First-principles data

## aqueous-phase Si–O bond rupture by HF2⁻ in a strained SiO2 model (SiF2-O unit of the SiF2O(SiH2O) ring), 3 additional explicit H₂O, etchant at 1 mol L⁻¹, associative reaction path
ωB97M-V/C-PCM//B3LYP-D4 results
remark: this method missed its lab check
Gibbs free energy of the reactant complex relative to the separated reactants at 25 °C: 33.9 kJ/mol
ΔG for forming the first intermediate, an adduct, from the separate reactants at 25 °C: -30.8 kJ/mol
free energy at 25 °C of the second activated complex (2 hydrogen transfers) relative to the sum of the individual reactant free energies: -26.4 kJ/mol
ΔG(IM2) relative to isolated reactants (adduct, T = 25 °C): -52.4 kJ/mol
Gibbs energy of the third transition state relative to the separated reactants (Si-F forms, Si-O breaks and 4 H transfers, 25 °C): -10.3 kJ/mol
G(product complex) − G(separated reactants) at 25 °C: -142.6 kJ/mol

## the aqueous cleavage of the Ge-Si bond of GeH2(SiH3)-SiH3 (a cluster model of SiGe) by NH2O⁻, 3 further explicit waters, etchant at 1 mol/L, direct path with no adduct
r2SCAN-D4/SMD//B3LYP-D4 results
remark: this method missed its lab check
Gibbs free energy of the reactant complex relative to the separated reactants at 25 °C: 29.7 kJ/mol
G_rel of the intermediate after bond scission and attachment of a new group to the center (25 °C, reference: separated reactants): 114.0 kJ/mol
Gibbs energy change from the separated reactants to transition state 2 (formation of the Ge–O bond accompanied by hydrogen transfer) at 25 °C: 123.4 kJ/mol
G(product complex) − G(separated reactants) at 25 °C: 32.3 kJ/mol

## Si(NH2)2(OH)-NH2 + H2O reaction in aqueous solution (Si–N cleavage, silicon nitride cluster model), associative mechanism, in pure water, 3 extra water molecules treated explicitly
LC-ωPBE-D3(BJ)/SMD//B3LYP-D4 results
remark: this method missed its lab check
Gibbs free energy of the reactant complex relative to the separated reactants at 25 °C: 8.7 kJ/mol
first transition-state Gibbs energy referenced to infinitely separated reactants (silicon–oxygen bond formation and 2 hydrogen transfers, 25 °C): 52.0 kJ/mol
Gibbs free energy of the intermediate (adduct) relative to the separated reactants at 25 °C: -10.3 kJ/mol
G(TS2) − G(separated reactants) for the Si–N bond-breaking step at 25 °C: 0.5 kJ/mol
G(product complex) − G(separated reactants) at 25 °C: -66.3 kJ/mol

## the aqueous cleavage of the Ge-Ge bond of Ge(GeH3)(OH)2-GeH3 (a cluster model of germanium) by HF with H3O⁺, 3 further explicit waters, etchant at 1 mol/L, its parts already together, associative path
r2SCAN-D4/SMD//B3LYP-D4 results
remark: this method missed its lab check
Gibbs free energy of the reactant complex relative to the separated reactants at 25 °C: 2.4 kJ/mol
first transition-state Gibbs energy referenced to infinitely separated reactants (germanium–fluorine bond formation and 2 hydrogen transfers, 25 °C): 31.1 kJ/mol
ΔG for forming the first intermediate, an adduct, from the separate reactants at 25 °C: 10.4 kJ/mol
G(TS2) − G(separated reactants) for Ge–Ge breaking with 2 H transfers at 25 °C: 138.9 kJ/mol
Gibbs free energy of the second intermediate (bond cleaved, new group on the central atom) relative to the separated reactants at 25 °C: 131.0 kJ/mol
G(product complex) − G(separated reactants) at 25 °C: -4.0 kJ/mol

## aqueous cleavage of the Si-N bond of Si(OH)-NH at a corner of the cage Si4(NH)6, whose other corners bear H (a cluster model of silicon nitride) by acid hydrolysis with H3O⁺, 3 additional explicit H₂O, etchant at 1 mol L⁻¹, associative reaction path
PBE0-D3(BJ)/SMD//B3LYP-D4 results
remark: this method missed its lab check
Gibbs free energy of the reactant complex relative to the separated reactants at 25 °C: -25.1 kJ/mol
relative Gibbs energy of TS1 (Si-O formation, 25 °C, separated reactants taken as zero): -0.4 kJ/mol
Gibbs free energy of the intermediate (adduct) relative to the separated reactants at 25 °C: -15.2 kJ/mol
G(product complex) − G(separated reactants) at 25 °C: -126.0 kJ/mol

## the aqueous cleavage of the Si-Ge bond of SiH(GeH3)F-GeH3 (a cluster model of SiGe) by OH⁻, 3 further explicit waters, etchant at 1 mol/L, associative path
ωB97M-V/SMD//B3LYP-D4 results
remark: this method missed its lab check
Gibbs free energy of the reactant complex relative to the separated reactants at 25 °C: 36.8 kJ/mol
ΔG for forming the first intermediate, an adduct, from the separate reactants at 25 °C: -25.6 kJ/mol
G(TS2) − G(separated reactants) for the Si–Ge bond-breaking step at 25 °C: -15.4 kJ/mol
Gibbs free energy of the second intermediate (bond cleaved, new group on the central atom) relative to the separated reactants at 25 °C: -24.9 kJ/mol
ΔG(TS3, H transfer) vs. separated reactants at 25 °C: -17.2 kJ/mol
G(product complex) − G(separated reactants) at 25 °C: -102.4 kJ/mol

## aqueous cleavage of the Si-N bond of Si(NHSiH3)3-NH2 (a cluster model of silicon nitride) by water (helped by NH4⁺), 3 additional explicit H₂O, etchant at 1 mol L⁻¹, associative reaction path
r2SCAN-D4/SMD//B3LYP-D4 results
remark: this method missed its lab check
Gibbs free energy of the reactant complex relative to the separated reactants at 25 °C: 15.1 kJ/mol
Gibbs free energy of the intermediate (adduct) relative to the separated reactants at 25 °C: 0.4 kJ/mol
G(TS2) − G(separated reactants) for the Si–N bond-breaking step at 25 °C: 3.0 kJ/mol
G(product complex) − G(separated reactants) at 25 °C: -43.9 kJ/mol

## aqueous cleavage of the Si-O bond of SiF-O at a corner of the cage Si4O6, whose other corners bear H (a cluster model of SiO2) by HF with H3O⁺, associative reaction path, 1 M etchant as a preformed complex, 3 added explicit waters
ωB97M-V/SMD//B3LYP-D4 results
remark: this method missed its lab check
Gibbs free energy of the reactant complex relative to the separated reactants at 25 °C: 38.6 kJ/mol
first transition-state free energy with respect to infinitely separated reactants (silicon–fluorine bond formation and hydrogen transfer, 25 °C): 47.7 kJ/mol
Gibbs free energy of the intermediate (adduct) relative to the separated reactants at 25 °C: 25.8 kJ/mol
G(product complex) − G(separated reactants) at 25 °C: -54.4 kJ/mol

## Si–O bond rupture in the Si(NH2)(OH)2-OSiH3 cluster model of silicon oxynitride on acid hydrolysis by H3O⁺ in aqueous medium, 3 additional explicit H₂O, etchant at 1 mol L⁻¹, associative reaction path
r2SCAN-D4/SMD//B3LYP-D4 results
remark: this method missed its lab check
Gibbs free energy of the reactant complex relative to the separated reactants at 25 °C: -11.8 kJ/mol
relative Gibbs energy of TS1 (Si-O formation, 25 °C, separated reactants taken as zero): 0.0 kJ/mol
ΔG for forming the first intermediate, an adduct, from the separate reactants at 25 °C: -11.5 kJ/mol
ΔG(IM2) relative to isolated reactants (adduct, T = 25 °C): -4.9 kJ/mol
ΔG(TS3, H transfer) vs. separated reactants at 25 °C: 9.0 kJ/mol
Gibbs energy ΔG at 25 °C of the third intermediate (an adduct) referenced to infinitely separated reactants: 6.2 kJ/mol

## aqueous cleavage of the Si-O bond of SiF3-OSO2OH (a cluster model of SiO2 in sulfuric acid) by HF, 3 additional explicit H₂O, etchant at 1 mol L⁻¹, associative reaction path
ωB97M-V/C-PCM//B3LYP-D4 results
remark: this method missed its lab check
Gibbs free energy of the reactant complex relative to the separated reactants at 25 °C: -21.8 kJ/mol
first transition-state Gibbs energy referenced to infinitely separated reactants (silicon–fluorine bond formation and 2 hydrogen transfers, 25 °C): 6.8 kJ/mol
Gibbs free energy of the intermediate (adduct) relative to the separated reactants at 25 °C: -18.7 kJ/mol
G(product complex) − G(separated reactants) at 25 °C: -18.6 kJ/mol

## Si(CH3)3–OSiH3 + HF (aqueous Si–O cleavage, low-k organosilicate cluster model), 3 additional explicit H₂O, etchant at 1 mol L⁻¹, associative reaction path
LC-ωPBE-D3(BJ)/SMD//B3LYP-D4 results
remark: this method missed its lab check
Gibbs free energy of the reactant complex relative to the separated reactants at 25 °C: 29.1 kJ/mol
Gibbs free energy of the intermediate (adduct) relative to the separated reactants at 25 °C: 111.0 kJ/mol
G(product complex) − G(separated reactants) at 25 °C: 22.4 kJ/mol

## the aqueous cleavage of the Si-N bond of Si(OH)3-NHBH2 (a cluster model of SiBN) by HF2⁻, 3 further explicit waters, etchant at 1 mol/L, associative path
PBE0-D3(BJ)/SMD//B3LYP-D4 results
remark: this method missed its lab check
Gibbs free energy of the reactant complex relative to the separated reactants at 25 °C: 3.5 kJ/mol
relative Gibbs energy of TS1 (Si-F formation, 25 °C, separated reactants taken as zero): 62.5 kJ/mol
ΔG for forming the first intermediate, an adduct, from the separate reactants at 25 °C: 33.5 kJ/mol
ΔG(IM2) relative to isolated reactants (adduct, T = 25 °C): 71.9 kJ/mol
ΔG(TS3, Si–N cleavage) vs. separated reactants at 25 °C: 74.7 kJ/mol
G(product complex) − G(separated reactants) at 25 °C: -44.5 kJ/mol

## the aqueous cleavage of the Ge-Si bond of GeH(GeH3)(SiH3)-SiH3 (a cluster model of SiGe) by OH⁻, 3 further explicit waters, etchant at 1 mol/L, direct path with no adduct
r2SCAN-D4/SMD//B3LYP-D4 results
remark: this method missed its lab check
Gibbs free energy of the reactant complex relative to the separated reactants at 25 °C: 31.1 kJ/mol
G_rel of the intermediate after bond scission and attachment of a new group to the center (25 °C, reference: separated reactants): 117.5 kJ/mol
G_rel of the 2nd TS (H transfer, 25 °C, reference: reactants at infinite separation): 114.0 kJ/mol
G(product complex) − G(separated reactants) at 25 °C: 35.9 kJ/mol

## the aqueous cleavage of the Si-Si bond of Si(OH)3-SiH3 (a cluster model of silicon) by HF2⁻, 2 further explicit waters, etchant at 1 mol/L, associative path
ωB97M-V/C-PCM//B3LYP-D4 results
remark: this method missed its lab check
Gibbs free energy of the reactant complex relative to the separated reactants at 25 °C: 3.1 kJ/mol
relative Gibbs energy of TS1 (Si-F formation, 25 °C, separated reactants taken as zero): 43.8 kJ/mol
Gibbs free energy of the intermediate (adduct) relative to the separated reactants at 25 °C: 21.3 kJ/mol
ΔG(TS2) vs. separated reactants (Si-Si breaks, H transfer, 25 °C): 42.5 kJ/mol
G(product complex) − G(separated reactants) at 25 °C: -116.1 kJ/mol

## wet-etch step in which aqueous OH⁻ breaks the Si-O bond of the SiO2 cluster model Si(OH)3-OSi(OH)3, 2 additional explicit H₂O, etchant at 1 mol L⁻¹, associative reaction path
r2SCAN-D4/SMD//B3LYP-D4 results
remark: this method missed its lab check
Gibbs free energy of the reactant complex relative to the separated reactants at 25 °C: -46.3 kJ/mol
first transition-state free energy with respect to infinitely separated reactants (silicon–oxygen bond formation and hydrogen transfer, 25 °C): -2.1 kJ/mol
Gibbs free energy of the intermediate (adduct) relative to the separated reactants at 25 °C: -13.5 kJ/mol
G(TS2) − G(separated reactants) for the Si–O bond-breaking step at 25 °C: 0.9 kJ/mol
G(product complex) − G(separated reactants) at 25 °C: -38.0 kJ/mol

## aqueous cleavage of the Ge-S bond of Ge(OH)3-SGeH3 (a cluster model of sulfur-passivated germanium) by HF, 3 additional explicit H₂O, etchant at 1 mol L⁻¹, associative reaction path
ωB97M-V/C-PCM//B3LYP-D4 results
remark: this method missed its lab check
Gibbs free energy of the reactant complex relative to the separated reactants at 25 °C: 34.8 kJ/mol
relative Gibbs energy of TS1 (Ge-F formation, 25 °C, separated reactants taken as zero): 71.7 kJ/mol
Gibbs free energy of the intermediate (adduct) relative to the separated reactants at 25 °C: 7.8 kJ/mol
Gibbs free energy of TS2 (Ge–S bond cleavage with 2 H transfers) relative to the separated reactants at 25 °C: 72.1 kJ/mol
G(product complex) − G(separated reactants) at 25 °C: 34.1 kJ/mol

## aqueous cleavage of the Si-O bond of Si(CH3)(OH)2-OSiH3 (a cluster model of a low-k organosilicate) by water (helped by H2PO4⁻), 3 additional explicit H₂O, etchant at 1 mol L⁻¹, associative reaction path
r2SCAN-D4/SMD//B3LYP-D4 results
remark: this method missed its lab check
Gibbs free energy of the reactant complex relative to the separated reactants at 25 °C: 8.3 kJ/mol
Gibbs free energy of the intermediate (adduct) relative to the separated reactants at 25 °C: 76.0 kJ/mol
G(product complex) − G(separated reactants) at 25 °C: 16.4 kJ/mol

## the aqueous cleavage of the Si-O bond of Si(CH3)3-OH (a cluster model of a low-k organosilicate) by H3PO4, 3 further explicit waters, etchant at 1 mol/L, direct path with no adduct
ωB97M-V/SMD//B3LYP-D4 results
remark: this method missed its lab check
Gibbs free energy of the reactant complex relative to the separated reactants at 25 °C: 23.1 kJ/mol
G(product complex) − G(separated reactants) at 25 °C: 3.4 kJ/mol

## the aqueous oxidation of the Si-Ge bond of SiH2(OH)-Ge(GeH3)3 (a cluster model of SiGe) by H2O2, 3 further explicit waters, etchant at 1 mol/L, multistep oxidation
r2SCAN-D4/SMD//B3LYP-D4 results
remark: this method missed its lab check
Gibbs free energy of the reactant complex relative to the separated reactants at 25 °C: 20.0 kJ/mol
ΔG for forming the first intermediate, an adduct, from the separate reactants at 25 °C: 63.7 kJ/mol
ΔG(IM2) relative to isolated reactants (adduct, T = 25 °C): 38.6 kJ/mol
Gibbs energy of the third transition state relative to the separated reactants (Ge-O forms, Si-Ge breaks, O-O breaks and H transfer, 25 °C): 42.1 kJ/mol
G(product complex) − G(separated reactants) at 25 °C: -418.6 kJ/mol

## HF-mediated Si–Ge bond scission in the SiGe model cluster SiH(GeH3)F-GeH3 in water, 3 additional explicit H₂O, etchant at 1 mol L⁻¹, associative reaction path
PBE0-D3(BJ)/SMD//B3LYP-D4 results
remark: this method missed its lab check
Gibbs free energy of the reactant complex relative to the separated reactants at 25 °C: 29.9 kJ/mol
first transition-state free energy with respect to infinitely separated reactants (silicon–fluorine bond formation and hydrogen transfer, 25 °C): 31.2 kJ/mol
ΔG for forming the first intermediate, an adduct, from the separate reactants at 25 °C: 27.5 kJ/mol
G(TS2) − G(separated reactants) for the Si–Ge bond-breaking step at 25 °C: 75.9 kJ/mol
Gibbs free energy of the second intermediate (bond cleaved, new group on the central atom) relative to the separated reactants at 25 °C: 63.6 kJ/mol
ΔG(TS3, H transfer) vs. separated reactants at 25 °C: 87.8 kJ/mol

## aqueous cleavage of the Hf-O bond of Hf(OH)3-OZr(OH)3 (a cluster model of doped or mixed HfO2) by HF with H3O⁺, 3 additional explicit water molecules, 1 M preassociated etchant, incoming ligand binds to the metal first
LC-ωPBE-D3(BJ)/SMD//B3LYP-D4 results
remark: this method missed its lab check; includes the metal's uptake of water; the metal may hold too few waters; forms with a further bridge, which can be much lower, were left out
Gibbs free energy of the reactant complex relative to the separated reactants at 25 °C: -120.7 kJ/mol
relative Gibbs energy of TS1 (Hf-F formation, 25 °C, separated reactants taken as zero): -104.9 kJ/mol
relative Gibbs energy of intermediate 1 (bond intact, new group other than H2O on the metal center, 25 °C, separated reactants = 0): -177.1 kJ/mol
free energy at 25 °C of the second activated complex (2 hydrogen transfers) relative to the sum of the individual reactant free energies: -122.4 kJ/mol
Gibbs energy of the 2nd intermediate with respect to the infinitely separated reactants at 25 °C (bond retained, new group other than water coordinated to the metal): -190.4 kJ/mol
ΔG(TS3, Hf–O cleavage) vs. separated reactants at 25 °C: -118.0 kJ/mol

## aqueous cleavage of the Si-H bond of SiH(SiH3)2-H (a cluster model of silicon) by F⁻ with NH4⁺, associative reaction path, 1 M etchant as a preformed complex, 3 added explicit waters
LC-ωPBE-D3(BJ)/SMD//B3LYP-D4 results
remark: this method missed its lab check
Gibbs free energy of the reactant complex relative to the separated reactants at 25 °C: 26.4 kJ/mol
relative Gibbs energy of TS1 (Si-F formation, 25 °C, separated reactants taken as zero): 73.5 kJ/mol
Gibbs free energy of the intermediate (adduct) relative to the separated reactants at 25 °C: 67.2 kJ/mol
ΔG‡ of TS2 (Si–H scission with H transfer, 25 °C) measured from the separated reactants: 106.0 kJ/mol
G(product complex) − G(separated reactants) at 25 °C: 1.6 kJ/mol

## the aqueous cleavage of the Si-O bond of Si(OSiH3)2F-OSiH3 (a cluster model of SiO2) by HF2⁻, 3 further explicit waters, etchant at 1 mol/L, associative path
r2SCAN-D4/SMD//B3LYP-D4 results
remark: this method missed its lab check
Gibbs free energy of the reactant complex relative to the separated reactants at 25 °C: 18.6 kJ/mol
relative Gibbs energy of TS1 (Si-F formation, 25 °C, separated reactants taken as zero): 33.1 kJ/mol
ΔG for forming the first intermediate, an adduct, from the separate reactants at 25 °C: 10.9 kJ/mol
G(TS2) − G(separated reactants) at 25 °C (TS2: Si–F formation + 3 H transfers): 38.7 kJ/mol
ΔG(IM2) relative to isolated reactants (adduct, T = 25 °C): 15.3 kJ/mol
ΔG(TS3, Si–O cleavage) vs. separated reactants at 25 °C: 19.8 kJ/mol

## the aqueous cleavage of the Sn-O bond of Sn(OH)2F-OSn(OH)3 (a cluster model of SnO2) by HF with H3O⁺, 3 further explicit waters, etchant at 1 mol/L, its parts already together, a path on which the metal first binds the new group
r2SCAN-D4/SMD//B3LYP-D4 results
remark: this method missed its lab check; includes the metal's uptake of water; the metal may hold too few waters; forms with a further bridge, which can be much lower, were left out
Gibbs free energy of the reactant complex relative to the separated reactants at 25 °C: -106.5 kJ/mol
relative Gibbs energy of intermediate 1 (bond intact, new group other than H2O on the metal center, 25 °C, separated reactants = 0): -166.0 kJ/mol
Gibbs energy of the 2nd intermediate with respect to the infinitely separated reactants at 25 °C (bond retained, new group other than water coordinated to the metal): -109.7 kJ/mol
ΔG(TS3, Sn–O cleavage) vs. separated reactants at 25 °C: -103.2 kJ/mol
G(product complex) − G(separated reactants) at 25 °C: -146.4 kJ/mol